Computed values

Compound	Space group	Theory	Remark	Result
tetragonal BaLa₂Zn₃	P4/mmm, No. 123	PET-MAD-S 1.6 (machine-learned potential)	-	shear modulus (Hill average) 15.42 GPa; Young's modulus (Hill average) 40.57 GPa; elastic constant C11 51.06 GPa; elastic constant C12 27.96 GPa; elastic constant C13 29.79 GPa; elastic constant C33 53.21 GPa
Ba3S2Te	P-3m1	PET-OMAD-S+D3(BJ) (machine-learned potential)	-	shear modulus (Hill average) 23.76 GPa; Young's modulus (Hill average) 60.26 GPa; elastic constant C11 73.24 GPa; elastic constant C12 24.39 GPa; elastic constant C13 33.38 GPa; elastic constant C33 61.21 GPa
cubic KBaV₂O₆	Fm3̄m, No. 225	PET-OMat-S (machine-learned potential)	-	shear modulus (Hill average) 106.8 GPa; Young's modulus (Hill average) 261.9 GPa; elastic constant C11 284.8 GPa; elastic constant C12 96.61 GPa; elastic constant C44 116.2 GPa; Poisson's ratio (Hill average) 0.226
orthorhombic ordered HgS₀.₇₅Se₀.₂₅	Pmn2₁, No. 31	r2SCAN	-	shear modulus (Hill average) 13.99 GPa; Young's modulus (Hill average) 38.73 GPa; Poisson's ratio (Hill average) 0.384; longitudinal speed of sound in a polycrystal 3.142 km/s; transverse speed of sound in a polycrystal 1.362 km/s; elastic Debye temperature 152.8 K
rhombohedral InAl₄P₃Bi₂	R3m, No. 160	PBEsol	-	shear modulus (Hill average) 27.06 GPa; Young's modulus (Hill average) 70.29 GPa; elastic constant C11 96.11 GPa; elastic constant C12 42.12 GPa; elastic constant C13 32.52 GPa; elastic constant C33 117.8 GPa
monoclinic Ca₂PdPtH₈	C2/m, No. 12	PET-OMAD-S (machine-learned potential)	doubtful: it relaxed to a cell whose proportions differ from the given one's by over 8%	shear modulus (Hill average) 16.11 GPa; Young's modulus (Hill average) 43.07 GPa; highest zone-centre vibration of the computed cell 2093 cm⁻¹; energy of mixing from CaPtH4 and CaPdH4 in the Immm structure 0.764 meV/atom; Poisson's ratio (Hill average) 0.337; longitudinal speed of sound in a polycrystal 3.549 km/s
orthorhombic Zr₂NiSi₂	Immm, No. 71	MACE-MPA-0 (machine-learned potential)	-	shear modulus (Hill average) 102.0 GPa; Young's modulus (Hill average) 249.5 GPa; Poisson's ratio (Hill average) 0.223; longitudinal speed of sound in a polycrystal 6.820 km/s; transverse speed of sound in a polycrystal 4.072 km/s; elastic Debye temperature 532.0 K
Y2InP	R-3m	SevenNet-l3i5 (machine-learned potential)	-	shear modulus (Hill average) 32.12 GPa; Young's modulus (Hill average) 82.98 GPa; elastic constant C11 94.73 GPa; elastic constant C12 37.29 GPa; elastic constant C13 57.50 GPa; elastic constant C33 115.6 GPa